DFT results

## wurtzite Al0.67Sc0.33N with Ga on 8.33% of the cation sites, stress-free, one quasi-random Al28Sc16Ga4N48 cell
r2SCAN+rVV10 results
remark: this method missed its lab check
piezoelectric coupling coefficient k_t^2: 19.8 %

## InGaZnO4 in a low-density amorphous state at 5.53 g/cm³, O atom (bonded to 2 In and 2 Zn; 2.92 Å from the defect) at interstitial H (charge -1; as H on metal; nearest metals Zn at 1.8 Å, In at 1.9 Å, Ga at 2.6 Å, Zn at 2.7 Å and Ga at 3.4 Å)
r²SCAN results
remark: not checked against measurements; a learned potential made the glass; usually not the lowest form at this charge; without the cell's charged background, about 0.2 eV higher per unit of positive charge; with the core hole its sign may differ
O 1s binding energy shift in the initial-state approximation, relative to the O mean in the pristine film: -0.21 eV
ΔE_B(O 1s, initial state) with respect to the same site in the defect-free cell: 0.26 eV

## MoSi2 (space group I4/mmm), vacancy-assisted platinum migration, on Si's site, paired with a vacancy of Si
RPBE on r2SCAN geometries results
remark: the same calculation in r2SCAN missed its lab check; may not be converged with the cell's size; an upper bound
extrinsic diffusion activation energy (fixed vacancy concentration): 0.57 eV

## Al2O3 (amorphous), reaction Al-O + HBr → Al-Br + H-O of one molecule with one Al-O bond, at one 1.72 Å bond picked for a low product, with the attacked Al bonded to 4 O, and the leaving O to 3 Al at angles of 127° and 148° to the bond, in the product
r2SCAN+rVV10 results
remark: a learned potential made the glass; other bonds change too; the molecule falls apart with no barrier; the attacked bond doesn't fully break
Bader charge on the attacked Al atom: 2.49 e
q_Bader(leaving O): -1.51 e
Bader charge of the molecule-derived Br: -0.80 e
Bader effective charge of the H atom that undergoes transfer: 0.64 e

## gaseous Pb(C6H12NS2)2 (C6H12NS2 has SMILES CCN(C(=S)[S-])C(C)C), from the crystal with space group C2/c, 2 formula units per primitive cell
rev-vdW-DF2 results
total dipole moment: 3.28 D
mean distance between bonded lead and sulfur atoms: 2.781 angstrom

## tBuNH2 adsorbed on bare Rh(111), coverage 1.01 per nm², intact
r2SCAN+rVV10 results
remark: this method missed its lab check
E_ads (negative for stable adsorption): -1.66 eV

## organosilicate glass (SiCOH) with CH3/Si = 1/3 (Si30C10O55H30 model), one Cl2 molecule, at one cell's bottleneck, in a ring of 9 Si and 9 O atoms, centred 2.11 Å from the nearest atom of the undisturbed glass, closest contact Cl to O 2.58 Å
transition-state theory on r2SCAN+rVV10 results
remark: not checked against measurements; the glass is a bond-switching model; may hold only below about 10^4 Pa; a lower path may be missing; uncertain by an order of magnitude or more; a real film may be far more permeable
log10 P at 25 °C for that cell (dilute-gas permeability P in mol/(m·s·Pa)): -30.9

## the reaction AlI3* → AlI2* + I* on Al/Co-terminated CoAl(110)
optB88-vdW//rev-vdW-DF2 results
remark: the same calculation in rev-vdW-DF2 missed its lab check; it probably has a faster way to split
transition-state energy referenced to the vapour-phase reactant: -3.27 eV

## CH3C(CH2)(CH3)NH2* dissociation into CH3C(CH2)CH3* and NH2* on the N/Ti-terminated TiN(100) surface
RPBE//rev-vdW-DF2 results
E_TS − E_IS, with the adsorbed reactant as initial state: 0.77 eV

## gas-phase dissociative electron attachment e⁻ + HfCp2(OH) → HfCp2 + OH⁻
r2SCAN-D4//ωB97X-D3(BJ) results
remark: not checked against measurements; a ground state's spin is unsure
E_th (thermochemical, 0 K): 3.81 eV

## single Li atom inserted into an amorphous SiCN:H network with 21 at.% H, Fermi level at mid-gap
r²SCAN results
remark: not checked against measurements; the glass is a bond-switching model; no lower charge was tried; the guest binds to a flaw of the glass in some cells; charge or spin leaves the guest in some cells
preferred charge state: 0.00 e

## amorphous Si3N4 with 4.3×10¹⁴ cm⁻² NH2 and 4.3×10¹⁴ cm⁻² NH, reaction N-H* + SiH3Cl → N-SiH3* + HCl, 1.16 nm² cell, gas at 10 Pa
transition-state theory on HSE06-D3(BJ)//r2SCAN+rVV10 results
remark: not checked against measurements; its edge-sharing tetrahedra may be unusually reactive; one patch of a glass that a learned potential made; the adsorbed by-product has given its proton to another atom; the slab has a lower form
E_a,des of the gaseous product at 250 °C (Arrhenius): 1.02 eV
log10(k_des/s⁻¹) of the gaseous product at 250 °C: 6.6

## the sublimation 1/2 Ti2(OiPr)6Cl2(s) → TiC9ClH21O3(g), molecular crystal, space group P43212, 4 formula units per primitive cell
rev-vdW-DF2 results
remark: this method missed its lab check on differences between like compounds
ZPE correction to the sublimation energy: -4.5 kJ/mol

## amorphous Ga-Zn oxide (Ga:Zn = 1:5), Ga atom (neighbours O at 1.83, 1.83 and 1.87 Å; H at 1.61 Å; nearest metal Zn at 2.89 Å; 1.61 Å from the defect) at interstitial H (charge -1; as H on metal; nearest metals Ga at 1.6 Å, Zn at 2.0 Å, Zn at 2.8 Å, Zn at 2.9 Å and Zn at 3.1 Å)
HSE06 on r2SCAN geometries results
remark: such values missed their lab check; a learned potential made the glass; usually not the lowest form at this charge; includes a lasting rearrangement of the glass
nuclear quadrupole coupling constant C_Q of ⁷¹Ga: 12.0 MHz
EFG asymmetry parameter η: 0.57

## amorphous phase of In-Ga-Zn-O with 5:1:3 cation stoichiometry, O atom (bonded to 2 In and 1 Ga; 3.48 Å from the defect) at interstitial H (charge +1; as a hydroxyl; nearest metals Zn at 2.4 Å, In at 2.6 Å, Ga at 2.6 Å, In at 2.8 Å and In at 3.1 Å)
r²SCAN results
remark: such values missed their lab check; a learned potential made the glass
¹⁷O quadrupole coupling constant (C_Q): 4.45 MHz
EFG asymmetry parameter η: 0.22

## otherwise H-terminated Si(001)-(2×1) with rebonded SB steps, reaction SiH3Cl(g) → SiH3* + Cl* (dissociative adsorption) at the two atoms of the upper terrace's last dimer (bare Si and bare Si), 4.73 nm² cell
HSE06-D3(BJ)//r2SCAN+rVV10 results
remark: r2SCAN+rVV10 missed its lab check on barriers
transition-state energy relative to the adsorbed state: 0.13 eV
transition state energy with respect to the isolated reactants: -0.28 eV
reverse activation energy: 2.17 eV
overall reaction barrier, maximum energy rise from any state to a subsequent state: 0.13 eV

## β-ZrF4(-111), reaction Zr* + 4 F* + 4 Hacac(g) → Zr vacancy + Zr(acac)4(g) + 4 HF(g) at a top Zr atom (originally bonded to 6 F), 1.80 nm² cell
RPBE//r2SCAN+rVV10 results
remark: r2SCAN+rVV10 missed its lab check on which materials etch
ΔE_rxn per atom removed (overall reaction): 2.50 eV

## gas-phase dissociation SiF3(OMe)⁻ → SiF2(OMe) + F⁻
ωB97M-V//ωB97X-D3(BJ) results
remark: not checked against measurements; the ion is at best metastable
dissociation energy at 0 K: 2.95 eV

## gas-phase dissociative ionization e⁻ + Ru(allyl)I → RuI⁺ + allyl + 2 e⁻
PBE0-D3(BJ)//ωB97X-D3(BJ) results
remark: not checked against measurements
E_th (thermochemical, 0 K): 10.87 eV

## the reaction Al(CH3)Cl2* → Al(CH3)Cl* + Cl* on Ni(111)
harmonic transition-state theory on r2SCAN+rVV10//rev-vdW-DF2 results
remark: the same calculation in rev-vdW-DF2 missed its lab check on barriers
log10 of the reverse rate coefficient in s⁻¹ per surface site at 300 °C, for unit coverages of the reacting species: 10.6
log10 of the reactive sticking coefficient at 300 °C: 0.0

## conversion of adsorbed Mo(CH3)F5 and adsorbed hydrogen into adsorbed MoF5 and adsorbed CH4 on Mo(111)
RPBE//rev-vdW-DF2 results
remark: this method puts whole depositions too far uphill
reaction energy relative to isolated adsorbed species, without coadsorbate interactions: -0.93 eV

## gas-phase reaction GeF4(OH2) → GeF4 + H2O
a collision-limit estimate on ωB97M-V//PBE0-D3(BJ) results
remark: not checked against measurements; at the collision or kT/h limit
log10 of the upper limit to the high-pressure-limit rate constant (s⁻¹) at 300 °C: 13.1

## gas-phase dissociative electron attachment e⁻ + AlH3(NCMe) → AlH2(NCMe) + H⁻, NCMe: acetonitrile
CCSD(T)//ωB97X-D3(BJ) results
remark: not checked against measurements
E_th (thermochemical, 0 K): 2.76 eV

## dissociative electron attachment to gas-phase CHF2Br yielding F⁻ and CHFBr
r2SCAN-D4//ωB97X-D3(BJ) results
remark: not checked against measurements
E_th (thermochemical, 0 K): 1.61 eV